Computed values

According to DFT-r2SCAN, Hf2CoPt5 (No. 38) has a volume per atom of 15.7 Å³/atom. According to DFT-r2SCAN, the Na2ZnSnO4(2 3 0) surface (No. 7) (remark: perhaps lowered by a distortion) has a γ_surf of 0.72 J/m². At the DFT-r2SCAN level, TiMo2Au (No. 123) (remark: the magnetic order is undecided) shows a maximum local magnetic moment of 0.58 μB, a saturation magnetization of 0.00 T, an absolute spin polarisation at the Fermi level of 0.00 % and a FM stabilisation energy against the most favourable competing order of 0.0 meV per magnetic atom. According to DFT-r2SCAN, GaTa4Te8 (R3m) (remark: the magnetic order is undecided) has a magnetization M of 0.08 Bohr magnetons per atom. At the r2SCAN+U level, the Mn2Cr5SbO12(1 0 -2) surface (No. 2) shows a γ_surf of 1.28 J/m². According to DFT-r2SCAN, the (10-14) surface of Bi5Ir3Mo12O48 (R3) has a H2O adsorption energy at a metal or metalloid cation site of -1.79 eV, a NH3 adsorption energy at a metal or metalloid cation site of -2.53 eV and an adsorption energy difference (H2O minus NH3) at a metal or metalloid cation site of 0.74 eV. According to the study of a defect (r2SCAN, against HSE06's band edges, with one trapped carrier's self-interaction removed), a beryllium-for-aluminum substitution in ordered NaAgGa0.25Al1.75O4 (No. 1) has a dopant E_form (mid-gap Fermi level) of 1.48 eV. According to DFT-HSE06, Ca2ZnO3 (No. 36) has a theoretical lowest direct bandgap of 4.20 eV. At the r2SCAN+rVV10 level, CrC16S7F48 (No. 8) shows a magnetization M of 0.00 Bohr magnetons per atom. According to DFT-r2SCAN, LiHoSn2Te4 (No. 65) (remark: 4f levels left out) has a theoretical lowest direct bandgap of 0.55 eV and a theoretical fundamental gap including spin–orbit effects of 0.23 eV. According to r2SCAN+rVV10, NaSnP (R3m) has a compression modulus of 34 GPa. At the DFT-r2SCAN level, the α-Sr2GeN2(1 1 0) surface shows a γ_surf of 0.67 J/m².